When gaseous Rh(iPr-amd)(C2H4) (name: (N,N'-diisopropylacetamidinato)(ethylene)rhodium) is calculated with ωB97M-V//ωB97X-D3(BJ), the Rh 4d contribution to the hole orbital after ionisation without geometry relaxation is 72 %, the N 2p contribution to the hole orbital after ionisation without geometry relaxation is 22 % and the root-mean-square orbital radius r_rms of the electron removed by vertical ionization is 1.5 Å.